Calculated properties

Q: What does PBEsol give for Al substituting for Zn (next to 4 Se) in Mg2Zn2SSe3 (P3m1, No. 156) (12.5% Al doping) (remark: doubtful: the moment doesn't fit the electron count, so bands are partly filled on this k-mesh)?
A: The total spin moment per cell is 0.557 μ_B and the maximum site-projected spin moment is 0.035 μ_B.

Q: What does PET-OMAD-S (machine-learned potential) give for In5N2As3 (R3m, No. 160)?
A: The ΔH_f is 0.09 eV/atom.

Q: What does AM05 give for NaLiCu2O4 (P-1, No. 2)?
A: The calculated ε(lowest unoccupied) − ε(highest occupied) is 0.175 eV.

Q: What does PBE give for a neutral vacant Te site (site 3 of 5) in MgCd3HgTe5 (Imm2, No. 44) (relative to the pure elements, supercell of 30 atoms)?
A: The defect formation enthalpy ΔH_f is 2.79 eV.

Q: What does AM05 give for a (100) slab of Ti2CSi (P2_1/m, No. 11) (thickness t = 4.7 Å) (remark: doubtful: it includes the strain energy of another functional's geometry)?
A: The surface formation energy is 1.62 J/m².

Q: What does PBEsol give for R8 Ge?
A: The density of electronic states g(E) within roughly 0.4 eV on either side of the Fermi level is 0.158 states/eV per atom.

Q: What does r²SCAN give for Al substituting for Ge (site 1 of 2) in HfSnGe2O8 (I-4) (1 in 8) (remark: doubtful: it includes the strain energy of another functional's geometry)?
A: The substitution energy is -1.40 eV.

Q: What does LDA give for TaMoS2Te2 (Cm) (remark: doubtful)?
A: The density of electronic states g(E) within roughly 0.4 eV on either side of the Fermi level is 0.537 states/eV per atom.

Q: What does PBEsol give for ScAlN2 (C2/m, No. 12)?
A: The shortest interatomic distance is 2.056 Å.

Task: estimate the PBEsol result for LaPt2Si2 (Cmme, No. 67).
Answer: density of electronic states g(E) within roughly 0.4 eV on either side of the Fermi level 0.500 states/eV per atom

Task: estimate the PBE result for a (110) slab of CSi4 (C2/m, No. 12) (thickness t = 9.5 Å).
Answer: E_vac − E_F 4.36 eV

Q: What does r²SCAN give for a (100) slab of SnGeO4 (P-42_1m, No. 113) (thickness t = 4.6 Å)?
A: The surface formation energy is 1.02 J/m².

Task: estimate the LDA result for a (11-20) slab of TaNbC2 (P-6m2, No. 187) (thickness t = 9.0 Å).
Answer: mean nearest-neighbour distance 2.140 Å, z_max − z_min of the slab's atomic positions 7.411 Å and shortest interatomic distance 2.017 Å

Task: estimate the LDA result for Hg substituting for Al in B1 AlAs (1 out of 16) (remark: doubtful: it includes the strain energy of another functional's geometry).
Answer: substitution energy 1.21 eV

Q: What does PBEsol give for Y2ScAlN4 (Cm, No. 8)?
A: The calculated E_gap is 0.17 eV.

Task: estimate the optB86b-vdW result for a (11-20) slab of CdHgTe2 (P3m1, No. 156) (thickness t = 9.2 Å).
Answer: ionization potential (IP) 5.31 eV

Q: What does r²SCAN give for a (11-20) slab of CsAsF6 (R-3, No. 148) (thickness t = 3.7 Å)?
A: The ionization potential (IP) is 9.50 eV.

Q: What does PBE+D3(BJ) give for ScAsSe2Te (R3m)?
A: The volume per atom is 24.0 A^3/atom.

Task: estimate the PBE result for GaB3As4 (P-43m).
Answer: harmonic average of the effective mass of holes over crystal directions 0.198 mₑ and ΔH_mix relative to BAs (F-43m) and GaAs (F-43m) 180.8 meV atom⁻¹

Q: What does SevenNet-l3i5 (machine-learned potential) give for Zr3Pd4Si2 (P-62m, No. 189) (remark: doubtful: it relaxed to a cell whose proportions differ from the given one's by over 8%)?
A: The volume per atom is 17.5 A^3/atom.

Q: What does PBE give for a (111) slab of L12 PtNi3 (Pm-3m, No. 221) (thickness t = 8.4 Å)?
A: The net spin moment is 0.64 μB/atom.

Experiment gives FeCl2 (R-3m) a = 3.579 Å (CdCl2 type) and a density of 3.16 g/cm³ (lawrencite, specific gravity).
Task: estimate the rev-vdW-DF2 result for FeCl2 (R-3m, No. 166).
Answer: unit-cell parameter a 3.471 Å, unit cell dimension c 17.54 Å, ρ 3.450 g/cm³, mean nearest-neighbour distance 2.449 Å and avg. interlayer spacing 5.847 Å

Q: What does r²SCAN give for a (010) slab of Na6ZnSn2 (C2/m, No. 12) (thickness t = 8.1 Å) (remark: doubtful: it includes the strain energy of another functional's geometry)?
A: The surface formation energy is 0.48 J/m².

Q: What does MACE-MPA-0+D3(BJ) (machine-learned potential) give for Zn2GaIn3O8 (R-3m)?
A: The bulk modulus K is 148 GPa.

Task: estimate the PET-OMat-S (machine-learned potential) result for a neutral Cu interstitial in Pb2SnO3 (P21/m) (24-atom cell, from the pure elements) (remark: doubtful: it includes the strain energy of another functional's geometry).
Answer: defect formation enthalpy ΔH_f 1.79 eV

Q: What does PBE0@PBE give for a sheet of AgNO2 (Imm2) (3 layers)?
A: The calculated E_gap is 3.04 eV.

Q: What does r2SCAN+D3(BJ) give for a sheet of HfSSe (P21/m) (2 layers)?
A: The ionization potential (IP) is 6.16 eV.

Task: estimate the RPBE result for the (100) surface of GeSiO4 (P21) (13.2 Å film) (remark: doubtful: it includes the strain energy of another functional's geometry).
Answer: surface formation energy 1.39 J/m²

Task: estimate the r²SCAN result for a (010) slab of Sr3P4 (Fdd2, No. 43) (thickness t = 12.9 Å).
Answer: ionization potential (IP) 3.33 eV

Q: What does PBE give for Sr substituting for La in CsCl-type LaZn (Pm-3m) (1 in 16)?
A: The density of electronic states g(E) within roughly 0.4 eV on either side of the Fermi level is 0.978 states/eV per atom.

Q: What does PBEsol+D3(BJ) give for a (001) slab of NaBH4 (P4_2/nmc, No. 137) (thickness t = 11.6 Å)?
A: The E_vac − E_CBM is 0.89 eV.

Task: estimate the PBEsol result for the (11-20) surface of Pb2SSe (R-3m) (6.4 Å film).
Answer: E_vac − E_F 4.38 eV